Calculated properties

Ru(0001) with 1 ML of H in fcc sites, surface Ru atom (bonded to H and 9 Ru, and to C of the adsorbate; level with the adsorbate-free surface's top heavy atom) beside reacted 3-hexyne (turned into C6H11 (with H from the slab, on H and Ru)), coverage 0.99 per nm²
functional: RPBE ΔSCF on r2SCAN+rVV10 geometries
remark: its lab check passed, but had no case like this; other products may be lower
Ru 3d5/2 binding energy (referenced to the Fermi level, calibrated to one measured line): 279.80 eV
XPS chemical shift of Ru 3d5/2 from the substrate component: -0.20 eV